Compound; Space group; System; Theory; Azimuthally averaged tensile surface stress [N/m]
CuS2; Pa-3; (110) surface, ending in S over Cu2S2; r²SCAN; 0.9
orthorhombic Sc-Mg-Pt-Ga compound ScMgPt2Ga4; Amm2, no. 38; (1 0 0) surface plane, outermost layer half a layer of MgPt, subsurface Ga; r²SCAN; 0.8
triclinic Bi2AlSe2BrCl4; P-1, no. 2; (0 1 0) surface plane, outermost layer Cl, subsurface half a layer of Br and Bi; r2SCAN+rVV10; 0.1
Sr3Ag4Sb4; Immm; (100) surface, ending in Sr3Ag4Sb4 over Sr3Ag4Sb4; r2SCAN+rVV10; 0.8
trigonal Pt-Ga compound Pt2Ga3; P-3m1, no. 164; (0001) surface plane, outermost layer Ga, subsurface Pt; r²SCAN; 3.0
orthorhombic Sr-Ag compound SrAg; Pnma, no. 62; (1 0 0) surface plane, outermost layer Sr, subsurface Ag; r²SCAN; 0.6
orthorhombic NiB (nickel monoboride); Cmcm, no. 63; (1 1 0) surface plane, outermost layer Ni, subsurface B; r²SCAN; 1.7
orthorhombic scandium palladium germanide (Sc6Pd5Ge); Immm, no. 71; (0 0 1) surface plane, outermost layer Sc2Pd2, subsurface Sc2PdGe; r²SCAN; 2.0
orthorhombic Ti5C4N; Immm, no. 71; (0 1 0) surface plane, outermost layer Ti5C4N, subsurface Ti5C4N; r²SCAN; 3.6
α-rhombohedral boron; -; (0001) surface plane, outermost layer B, subsurface B and B; r²SCAN; 1.6
hexagonal calcium nickel arsenide (CaNiAs); P-6m2, no. 187; (0001) surface plane, outermost layer half a layer of Ca, subsurface NiAs; r²SCAN; -0.6
1T-lithium titanium disulfide; P-3m1, no. 164; (0001) surface plane, outermost layer half a layer of Li, subsurface S; r²SCAN; -0.6
δ-Ti3Hg; Pm-3m, no. 221; (1 1 1) surface plane, outermost layer Ti3Hg, subsurface Ti3Hg; r²SCAN; 0.9
C14 SrMg2; -; (10-11) surface plane, outermost layer half a layer of Mg, subsurface Mg and Sr; r²SCAN; 0.3
monoclinic magnesium cadmium selenide (Mg2CdSe3); Cc, no. 9; (0 1 0) surface plane, outermost layer MgCdSe2, subsurface Mg2Se2; r2SCAN+rVV10; 0.1
CdZnSe2; I-42d; (102) surface, ending in Se over Cd2Zn2Se2; r2SCAN+rVV10; 0.3
monoclinic Eu-Cu-Sn compound EuCu2Sn2; C2/m, no. 12; (0 0 1) surface plane, outermost layer Sn, subsurface Cu; r²SCAN; -0.4
orthorhombic strontium lanthanum copper selenide (SrLaCuSe3); Cmcm, no. 63; (1 3 0) surface plane, outermost layer Cu, subsurface SrSe; r2SCAN+rVV10; 0.7
LaCu2Si2; I4/mmm; (101) surface, ending in half a plane of La over Cu; r²SCAN; 1.4
orthorhombic MnSnSb2O8; Cmmm, no. 65; (0 0 1) surface plane, outermost layer half a layer of MnO2, subsurface SbO2; r²SCAN; 0.3
Sc2ZrN; Immm; (011) surface, ending in half a plane of Zr over Sc; r²SCAN; 1.2
delta-Ni2Al3; -; (10-10) surface plane, outermost layer half a layer of Al, subsurface NiAl; r²SCAN; 1.1
GdAl; Pbcm; (100) surface, ending in Al over Gd; r²SCAN; 0.6
trigonal AgInSe2 (silver indium selenide); P3m1, no. 156; (11-20) surface plane, outermost layer AgInSe2, subsurface AgInSe2; r2SCAN+rVV10; 1.0
orthorhombic barium nickel silicide (BaNi2Si); Pmmn, no. 59; (0 1 1) surface plane, outermost layer Ba, subsurface Ni; r²SCAN; 1.5
monoclinic ordered SrTe0.75Se0.25; P2/c, no. 13; (1 0 -1) surface plane, outermost layer Sr4Te3Se, subsurface Sr4Te3Se; r2SCAN+rVV10; 0.7
monoclinic Ca6Te5Se; C2/m, no. 12; (1 3 1) surface plane, outermost layer Ca6Te5Se, subsurface Ca6Te5Se; r2SCAN+rVV10; 0.8
wurtzite-stannite Cu2MnSiS4; -; (1 2 0) surface plane, outermost layer CuS, subsurface MnS and S; r²SCAN; -0.1
Pb9O4Br10; P4/n; (100) surface, ending in Pb over Br; r2SCAN+rVV10; 0.2
tetragonal ordered W0.25Mo0.75; P4/mmm, no. 123; (1 1 0) surface plane, outermost layer WMo3, subsurface WMo3; r²SCAN; 3.5
In2Bi; P63/mmc; (11-20) surface, ending in In2Bi over In2Bi; r2SCAN+rVV10; 0.8
Ti6GaN; R-3; (10-11) surface, ending in half a plane of Ga over Ti; r²SCAN; 1.7